CH4 on the mixed aluminum/rhodium-terminated RhAl (110) surface / rev-vdW-DF2 (remark: this method missed its lab check on binding energies) / G_ads (harmonic), 10 Pa, 200 °C: 0.66 eV / G_ads (harmonic), 10 Pa, 300 °C: 0.81 eV / G_ads (harmonic), 10 Pa, 400 °C: 0.96 eV
Mo(PhEt)2 adsorbed on Mo(111), PhEt: ethylbenzene / optB88-vdW//rev-vdW-DF2 (remark: the same calculation in rev-vdW-DF2 missed its lab check on binding energies; some starts fell apart, so it may be short-lived) / G_ads (harmonic), 10 Pa, 200 °C: -0.90 eV / G_ads (harmonic), 10 Pa, 300 °C: -0.62 eV / G_ads (harmonic), 10 Pa, 400 °C: -0.34 eV
I2 adsorbed on Si-terminated tetragonal MoSi2(112) / rev-vdW-DF2 (remark: this method missed its lab check on binding energies) / G_ads (harmonic), 10 Pa, 200 °C: -0.11 eV / G_ads (harmonic), 10 Pa, 300 °C: 0.12 eV / G_ads (harmonic), 10 Pa, 400 °C: 0.35 eV
SiCl2 on the (111) surface of rhodium / rev-vdW-DF2 (remark: this method missed its lab check on binding energies) / G_ads (harmonic), 10 Pa, 200 °C: -2.11 eV / G_ads (harmonic), 10 Pa, 300 °C: -1.85 eV / G_ads (harmonic), 10 Pa, 400 °C: -1.60 eV
Al(acac)I2 adspecies on the (110) surface of Al/Co-terminated CoAl, acac: acetylacetonate / rev-vdW-DF2 (remark: this method missed its lab check on binding energies; an adsorbate has partly split; some starts fell apart, so it may be short-lived) / G_ads (harmonic), 10 Pa, 200 °C: -1.94 eV / G_ads (harmonic), 10 Pa, 300 °C: -1.66 eV / G_ads (harmonic), 10 Pa, 400 °C: -1.37 eV
SiCl4 adspecies on the Si termination of tetragonal WSi2(112) / optB88-vdW//rev-vdW-DF2 (remark: the same calculation in rev-vdW-DF2 missed its lab check on binding energies) / G_ads (harmonic), 10 Pa, 200 °C: 0.66 eV / G_ads (harmonic), 10 Pa, 300 °C: 0.89 eV / G_ads (harmonic), 10 Pa, 400 °C: 1.11 eV
cyclo-C(CH2CH3)CH2CH2CH2CH2CH adsorbed on Ru(10-15) / optB88-vdW//rev-vdW-DF2 (remark: the same calculation in rev-vdW-DF2 missed its lab check on binding energies) / G_ads (harmonic), 10 Pa, 200 °C: -0.74 eV / G_ads (harmonic), 10 Pa, 300 °C: -0.45 eV / G_ads (harmonic), 10 Pa, 400 °C: -0.16 eV
Al(N(CH3)2)2(iPr-amd) adsorbed on Al/Ni-terminated NiAl(110), iPr-amd: N,N'-diisopropylacetamidinate / r²SCAN+rVV10//rev-vdW-DF2 (remark: the same calculation in rev-vdW-DF2 missed its lab check on binding energies) / G_ads (harmonic), 10 Pa, 200 °C: -0.30 eV / G_ads (harmonic), 10 Pa, 300 °C: 0.07 eV / G_ads (harmonic), 10 Pa, 400 °C: 0.44 eV